Calculated properties

| Crystal | Symmetry | Functional | Incompressibility [GPa] |
|---|---|---|---|
| Sn₄Ag₂Y₃ | C2/m | DFT (r2SCAN) | 72 |